{"formula": "WSSe homobilayer with atomic sequence Se-W-S-S-W-Se from the bottom, on the sliding pathway from AbA BcB to AbA CaC", "case": "-2% in-plane biaxial strain, sites labeled bottom to top, uppercase for anions and lowercase for cations", "xc": "DFT-LDA", "remark": "the same calculation in r2SCAN+rVV10 missed its lab check", "shear DW width (FK model) [nm]": 4.10}